Computed values

PET-OMat-S (machine-learned potential) run on NbTaSi2C4 (P3m1), P3m1 configuration, 30% heteroatomic pairs finished: configurational energy relative to the ordered P3m1 structure containing 40% unlike pairs = -43.51 meV per atom
PBE0 run on GaInSc2N4 (P3m1), P3m1 configuration, 10% heteroatomic pairs (remark: doubtful: it includes the strain energy of another functional's geometry) finished: configurational energy relative to the ordered P3m1 structure containing 40% unlike pairs = -5.959 meV per atom
DFT-PBE run on Al2GaInP4 (P3m1), P3m1 configuration, 20% heteroatomic pairs (remark: doubtful: it includes the strain energy of another functional's geometry) finished: configurational energy relative to the ordered P3m1 structure containing 40% unlike pairs = 1.829 meV per atom
r2SCAN+D3(BJ) run on Hg4S2SeTe (P3m1), P3m1 configuration, 10% heteroatomic pairs (remark: doubtful: it includes the strain energy of another functional's geometry) finished: configurational energy relative to the ordered P3m1 structure containing 40% unlike pairs = -0.879 meV per atom
PET-OMAD-S+D3(BJ) (machine-learned potential) run on Ga2TeSe (P-6m2), P-6m2 configuration, 30% heteroatomic pairs finished: configurational energy relative to the ordered P3m1 structure containing 40% unlike pairs = -1.854 meV per atom